DFT results

adsorbed P atom on the Ru(10-11) surface, 1.5 P/nm², most stable site
functional: RPBE on rescaled rev-vdW-DF2 geometries
remark: the same calculation in rev-vdW-DF2 missed its lab check on pure metals
Ead of P with μ_P = E(PH3) − (3/2) E(H2) (gas-phase molecules, negative if exothermic): -2.52 eV